Computed values

gas-phase reaction SnMe3Et → SnHMe3 + C2H4 | ωB97M(2)//PBE0-D3(BJ) (remark: not checked against measurements) | reaction enthalpy at 298 K 108.5 kJ/mol
ZnInGaO4 [R3m], Fe on Ga's site | DD-RSH-CAM (remark: this method missed its lab check) | highest stable charge 1 e | lowest stable charge 0.00 e
beta-Si3N4, Ce_Si | r2SCAN with HSE06 band edges (remark: less sure for a partly filled d or f shell; the carriers may be the host's own; a charge may not be stable; the host's gap may be too narrow; not checked against measurements) | transition level above valence band (+1/0) 0.68 eV | transition level below conduction band (+1/0) 5.09 eV
Ru [P63/mmc], free-standing 1.07 nm thick (0001) film, 5 atomic layers, with 7.9 O atoms/nm² adsorbed in an ordered layer on the top face | RPBE on rescaled r2SCAN geometries | density of states at the Fermi level (per atom of the conductor) 1.01 states/(eV atom)
gaseous Ge(NHMe)(NEtMe)⁻, doublet, anion of: (ethylmethylamido)(methylamido)germanium | ωB97X-D3(BJ) (remark: the ion is at best metastable) | zero-point energy 4.432 eV
Si40O40N18C10H14 model of amorphous SiOCN with 11 at.% hydrogen, reaction Si-N + H2 → Si-H + H-N of one molecule with one Si-N bond, at one 1.75 Å bond picked for a low product, with the attacked Si bonded to 2 O and 2 N, and the leaving N to 3 Si at angles of 125° and 126° to the bond, at the transition state | r2SCAN+rVV10 (remark: the glass is a bond-switching model) | Bader charge of the attacked Si 3.14 e | Bader charge of the leaving N -2.09 e | Bader charge of the molecule's attacking H -0.57 e | Bader charge of the transferred H 0.37 e
O-terminated TiN(111) with 1 ML O on the sites of the next N layer and H on 1/3 of the O atoms, reaction OH* + BuPO3H2 → O2P(OH)Bu* + H2O (BuPO3H2 = butylphosphonic acid), cell footprint 0.93 nm², gas pressure set to 10 Pa | transition-state theory on rev-vdW-DF2//r2SCAN+rVV10 (remark: this method missed its lab check on sticking probabilities; from a constrained structure, not a true saddle; with estimated vibrations) | log10 of the net rate per site in s⁻¹, ignoring competing reactions (150 °C) -18.6 | log10 of the net rate per site in s⁻¹, ignoring competing reactions (250 °C) -14.0 | log10 of the net rate per site in s⁻¹, ignoring competing reactions (350 °C) -12.5 | log10 of the net rate per site in s⁻¹, ignoring competing reactions (450 °C) -11.3
shorted FeCAP made of (001)-oriented Pca21 Hf0.5Zr0.5O2 and W(110) electrodes, 8 cation planes thick, ordered alloy, bcc W strained to fit the film, single domain, polarization counted from cubic fluorite, with Si in place of all the outermost cations at its top interface | TASK on r2SCAN+rVV10 geometries (remark: not checked against measurements; an interface reacted; such voltages were far off in lab checks, mostly with the wrong sign) | built-in voltage (top electron barrier minus bottom, at zero displacement field) -0.34 V
(001)-oriented silicon (2×1 surface, bare apart from the active site), band of the twist of SiH2 bonded to two Si (mixed with the motion of the slab's own bonds; one mode per cell) at the reacting site before the step SiH2* → Si* + H2(g) (bridging the two atoms of one dimer (Si and Si)), slab model with a cell area of 2.4 nm² | rev-vdW-DF2 (remark: not checked against measurements) | infrared intensity (per cell, field normal to the surface) 0.0 km/mol
gaseous ReI5, name: rhenium pentaiodide | r2SCAN-D4//ωB97X-D3(BJ) (remark: not checked against measurements; a ground state's spin is unsure) | adiabatic ionization energy (the cation is rearranged) 8.09 eV
Al3Ta [#139], Ta_Al, D0_22-ordered, aluminum site at Wyckoff 2b | PBEsol + defect scattering theory (remark: not checked against measurements; only the initial slope, as a whole at.% may add far less; may not be converged with the cell's size; spin-orbit coupling would change it) | residual resistivity in the dilute limit (averaged over directions) 85.0 μΩ cm per at.%
isolated neutral B–Ti atom pair, vs. Ecm, classical scattering on the repulsive part of V(r), lowest state found | scalar-relativistic ωB97M-V (remark: not checked against measurements) | momentum-transfer cross section (at 100 eV) 1.84 Å² | momentum-transfer cross section (at 300 eV) 1.02 Å² | momentum-transfer cross section (at 1000 eV) 0.419 Å² | momentum-transfer cross section (at 3000 eV) 0.163 Å²
Mo3Si [Pm-3n], (210) surface, outer planes as cut: Si/Mo/Mo4Si/Mo at depths of 0.0/0.5/1.1/1.6 Å | optB88-vdW//rev-vdW-DF2 (remark: not checked against measurements) | work function 4.69 eV
TiO2/SiO2 superlattice (rutile phase, (100) stacking), 2 and 2 cation planes in turn, stress-free, space group Pmn21, the ideal rutile cell's axes, single domain at 0 K and fixed strain | DFT-PBEsol (remark: the same calculation in r2SCAN+rVV10 missed its lab check; undoped rutile TiO2 comes out much too soft) | mean static permittivity 45.9 | static permittivity normal to the layers 22.3 | static permittivity along a 22.3 | static permittivity along b 24.6 | static permittivity along c 90.8
scission of the boron–fluorine bond of the anion [BF3-F]⁻ by aqueous OH⁻, 3 additional explicit water molecules, 1 M etchant, direct pathway without adduct formation | B3LYP-D4/C-PCM (remark: this method missed its lab check; continuum solvation is poor at so high a charge) | Gibbs energy rise at 25 °C (between the two points that set ωB97M-V's barrier) 191.6 kJ/mol
AlEt3 adsorbed on bare RuAl(110), adsorbed without dissociation, 1.00/nm² | rev-vdW-DF2 (remark: the same calculation in r2SCAN+rVV10 missed its lab check; counts from the monomer, though the vapour can be largely dimers) | adsorption energy (negative if bound) -2.38 eV
butanal adsorbed on dried amorphous SiO2, with strained, exposed Si and 1.4 free OH per nm², adsorbed without dissociation, 0.69/nm² | HSE06-D3//r2SCAN+rVV10 (remark: the same calculation in r2SCAN+rVV10 missed its lab check; one small patch, and a learned potential made the glass; the surface is metastable, as it has a lower form; at best metastable, as a reacted form is lower in r2SCAN+rVV10) | adsorption energy (negative if bound) -1.23 eV
the gas-phase dissociative ionization e⁻ + SeH(OEt) → SeH⁺ + OEt + 2 e⁻ | PBE0-D3(BJ)//ωB97X-D3(BJ) (remark: not checked against measurements; a structure keeps a stray imaginary mode) | thermochemical threshold energy at 0 K 11.79 eV
HF adsorbed on 4H-SiC(000-1), with one H on each top C atom, coverage 1.02 per nm², intact | rev-vdW-DF2//r2SCAN+rVV10 (remark: not checked against measurements) | adsorption energy (negative if bound) -0.15 eV
the aqueous cleavage of the Si-F bond of SiF3-F by NH3, 3 further explicit waters, etchant at 1 mol/L, associative path | ωB97M-V/SMD//B3LYP-D4 (remark: this method missed its lab check; no saddle was found, so a constrained structure stands in for it; in ωB97M-V/SMD it lies below a neighboring minimum, so is no barrier from that side) | Gibbs energy of the first transition state relative to the separated reactants (Si-O forms and 2 H transfers, 25 °C) 30.8 kJ/mol
AlH(acac) adsorbed on Al/Ir-terminated IrAl(110), acac: acetylacetonate | r2SCAN+rVV10//rev-vdW-DF2 (remark: the same calculation in rev-vdW-DF2 missed its lab check; a bond is so stretched that an adsorbate may be little more than its pieces) | formation energy (against Al(s), CH4(g), H2O(g) and H2(g)) 1.22 eV
H-covered Si(001)-2×1, neutral Ge atom on Si's site, 2.36 nm² cell | RPBE//r2SCAN+rVV10 (remark: r2SCAN+rVV10 missed its lab check) | segregation energy from the ninth atomic layer to the sixth atomic layer (negative if favourable) 0.00 eV
ZrO2(-111) (monoclinic, clean surface), ordered monolayer of the thiol C12H10S (R-SH → RS* + H*, R = biphenyl-4-yl, H* on a surface anion), 2.25 molecules per square nanometre, with 1 in the computational cell | r2SCAN+rVV10 on rev-vdW-DF2 geometries (remark: not checked against measurements) | reaction energy per molecule (from the uncoated surface and the gas, negative if favourable) -2.50 eV
loss of H⁻ from the loosely bound BH3(PH3)⁻ complex to give BH2(PH3) in the gas phase | ωB97M-V//ωB97X-D3(BJ) (remark: not checked against measurements; the ion is at best metastable; a dipole-bound anion wouldn't show in this basis) | dissociation energy at 0 K 2.95 eV
S-adsorbed Cu(111) (θ = 1.5 S/nm², initially adsorbate-free surface), removal of one surface atom as Cu(g), in-plane supercell area: 0.66 nm2 | r2SCAN+rVV10 (remark: not checked against measurements; an upper bound) | removal energy (at the easiest site found, with any ligands taken from the surface) 4.75 eV
Cu2O [#224], B_O | DFT-HSE06 | zero phonon line (electron capture at charge +1) 1.17 eV | relaxation energy (electron capture at charge +1) 0.36 eV | mean phonon energy (electron capture at charge +1) 53 meV | classical barrier to nonradiative capture (electron capture at charge +1) 0.47 eV | emission peak if radiative (electron capture at charge +1) 0.82 eV | emission width at 300 K (electron capture at charge +1) 0.37 eV
pristine rhodium (111) substrate, surface Rh atom (bonded to 9 Rh, and to Cl of the adsorbate; level with the adsorbate-free surface's top heavy atom; one of 5 alike) beside reacted SiCl4 (split into Cl3Si (on Rh) and Cl (on Rh)), adsorbed at an areal density of 1.01/nm² | RPBE ΔSCF on r2SCAN+rVV10 geometries (remark: its lab check passed, but had no case like this; other products may be lower) | core-level Rh 3d5/2 binding energy (from the Fermi level, calibrated to one measured line) 306.86 eV | core-level Rh 3d5/2 binding-energy shift (relative to the substrate's own line) -0.36 eV
cleavage of the Si-N bond in Si(OH)3-NHSiH3 (Si3N4 cluster model) by aqueous HF in the presence of H3PO4, associative reaction path, 1 M etchant as a preformed complex, 3 added explicit waters | ωB97M-V/SMD//B3LYP-D4 (remark: this method missed its lab check; the change with temperature is unreliable; ωB97M-V's Si-N barriers are far below those from measured etch rates) | Gibbs energy barrier at 80 °C (largest rise from the reactants or any minimum reached first) 54.2 kJ/mol | log10 of the Eyring rate per bond in s⁻¹ (80 °C, 1 mol/L of preassociated etchant) 4.9 | Gibbs energy barrier at 160 °C (largest rise from the reactants or any minimum reached first) 71.8 kJ/mol | log10 of the Eyring rate per bond in s⁻¹ (160 °C, 1 mol/L of preassociated etchant) 4.3
interstitial H in amorphous Ga-Zn oxide (Ga:Zn = 1:1), 162-atom sample no. 1, Fermi level at the conduction band minimum, against ½H2 | HISS (remark: a learned potential made the glass; not checked against measurements) | formation energy at the most stable site (charge +1) -0.21 eV | formation energy at the most stable site (charge -1, counting only the hydride at -1) -0.83 eV
zircon-type ZrSiO4, As_O, Δμi = 0 for all elements, relative to the elemental phases | DFT-HSE06 (remark: not checked against measurements) | formation energy with Fermi level in mid gap 9.33 eV | most stable charge with Fermi level in mid gap 1 e | formation energy with Fermi level at valence band top (charge +3) 0.53 eV | formation energy with Fermi level at valence band top (charge +1) 6.11 eV | formation energy with Fermi level at valence band top (charge 0) 9.47 eV | formation energy with Fermi level at valence band top (charge -1) 13.63 eV
gaseous Y(OMe), name: methoxoyttrium | binary-encounter-Bethe (BEB) theory on Hartree-Fock orbitals with an ωB97M-V threshold (remark: not checked against measurements; Hartree-Fock's electronic state may differ from DFT's) | total electron-impact ionization cross section at 8 eV 1.73 Å² | total electron-impact ionization cross section at 10 eV 3.20 Å² | total electron-impact ionization cross section at 12 eV 4.24 Å² | total electron-impact ionization cross section at 15 eV 5.60 Å² | total electron-impact ionization cross section at 20 eV 7.31 Å² | total electron-impact ionization cross section at 30 eV 9.21 Å²
monoclinic (P21/c) HfO2 with Gd on 6.25% of the cation sites and compensating vacancies on 1.56% of the O sites, clamped to the polar phase's (111) plane at -1% biaxial strain, in its own lowest orientation, one quasi-random Hf30Gd2O63 cell | DFT-PBEsol (remark: not checked against measurements; the monoclinic phase is strongly distorted) | shortest edge of the pseudocubic cell 5.070 Å | middle edge of the pseudocubic cell 5.163 Å | longest edge of the pseudocubic cell 5.350 Å